With GGA-PBEsol, we obtain for a neutral In antisite on the Ga site (site 2 of 3) in InGa₂As₃ [No. 115] (24-atom cell, from the pure elements) an E_f of 0.30 eV.
Calculations on the neutral Cd vacancy (site 6 of 6) in Cd₂SSe [No. 25] (32-atom cell, from the pure elements) with AM05 (remark: doubtful: it includes the strain energy of another functional's geometry) yield an E_f of 3.40 eV.
With r²SCAN, we obtain for a neutral O vacancy (site 2 of 5) in CdSn7O8 [Pmm2] (32-atom cell, from the pure elements) (remark: doubtful: it includes the strain energy of another functional's geometry) an E_f of 3.00 eV.
Calculations on a neutral Ga interstitial in In2GaAl3Sb6 [P3m1] (36-atom cell, from the pure elements) with PET-OMat-S (machine-learned potential) yield an E_f of 1.26 eV.
With GGA-PBEsol, we obtain for a neutral Ni-on-Pt antisite in WPtNi2 [I-4m2] (36-atom cell, from the pure elements) an E_f of 0.57 eV.
Calculations on the neutral Ge vacancy in Sc₆Ge₂PS₃ [No. 12] (36-atom cell, from the pure elements) with GGA-PBEsol yield an E_f of 1.78 eV.
With r²SCAN+D3(BJ), we obtain for the neutral Te vacancy (site 3 of 8) in HfZr₂PtTe₈ [No. 156] (36-atom cell, from the pure elements) an E_f of 2.98 eV.
Calculations on a neutral Ta-on-Pb antisite in Pb2AlTaO6 [R-3] (40-atom cell, from the pure elements) with BLYP (remark: doubtful: it includes the strain energy of another functional's geometry) yield an E_f of 2.51 eV.
With GGA-PBEsol, we obtain for a neutral S vacancy in In6Se3S2 [C2/m] (33-atom cell, from the pure elements) an E_f of 1.51 eV.
Calculations on the neutral Lu vacancy in LuAuAl [No. 157] (27-atom cell, from the pure elements) with GGA-PBEsol yield an E_f of 3.29 eV.
With rMS-RPBEl, we obtain for a neutral Be antisite on the Mg site in MgBeZn₂O₄ [No. 121] (40-atom cell, from the pure elements) (remark: doubtful: it includes the strain energy of another functional's geometry) an E_f of 0.23 eV.
With HSE, we obtain for a neutral Mg antisite on the Y site in Mg₅Y [No. 155] (24-atom cell, Mg-rich) (remark: doubtful: it includes the strain energy of another functional's geometry) an E_f of -0.03 eV.
With HSE, we obtain for the neutral Zn vacancy in Mg₂Cd₂ZnTe₅ [No. 119] (50-atom cell, from the pure elements) (remark: doubtful: it includes the strain energy of another functional's geometry) an E_f of 3.64 eV.
Calculations on the neutral Si vacancy (site 2 of 6) in SnSi₆C₂Ge₅ [No. 1] (28-atom cell, from the pure elements) with r²SCAN (remark: doubtful: a label or description may not fit the structure that was computed) yield an E_f of 1.23 eV.
With r²SCAN, we obtain for a neutral Nb-on-Sc antisite in Sc6NbO12 [R-3] (38-atom cell, from the pure elements) an E_f of -3.23 eV.
Calculations on the neutral Ru vacancy (site 2 of 2) in Ti₈Ru₃Pd [No. 123] (48-atom cell, from the pure elements) with rVV10 (remark: doubtful: it includes the strain energy of another functional's geometry) yield an E_f of 2.66 eV.
With PET-OMat-S (machine-learned potential), we obtain for a neutral Mg antisite on the Au site in MgScAu₂ [No. 225] (64-atom cell, from the pure elements) an E_f of 1.17 eV.
Calculations on a neutral As-on-Nb antisite in AsNbO4 [Pc] (24-atom cell, from the pure elements) with GGA-PBEsol yield an E_f of 6.07 eV.
Calculations on the neutral H vacancy (2-fold site) in KH₃Cu₂P₂O₈F₂ [No. 12] (36-atom cell, from the pure elements) with GGA-PBEsol (remark: doubtful) yield an E_f of 2.15 eV.
Calculations on a neutral Y vacancy (6-fold site) in Y3VO7 [C2221] (44-atom cell, from the pure elements) with r²SCAN+rVV10 yield an E_f of 14.31 eV.
Calculations on the neutral Au vacancy (14-fold site) in CaPd₂Au₁₀ [No. 2] (26-atom cell, from the pure elements) with SevenNet-0 (machine-learned potential) yield an E_f of 0.46 eV.
Calculations on the neutral O vacancy (site 3 of 6) in La₂YScO₆ [No. 6] (30-atom cell, from the pure elements) with LDA (remark: doubtful: it includes the strain energy of another functional's geometry) yield an E_f of 6.47 eV.
With optB88-vdW, we obtain for the neutral Au self-interstitial in PtAu₂ [No. 139] (27-atom cell, Pt-rich) (remark: doubtful: it includes the strain energy of another functional's geometry) an E_f of 7.25 eV.
With rVV10, we obtain for a neutral Mo vacancy (next to 5 Se and 1 Te) in TaMo3Se7Te [Cm] (24-atom cell, from the pure elements) (remark: doubtful: it relaxed to a cell whose proportions differ from the given one's by over 8%) an E_f of 3.72 eV.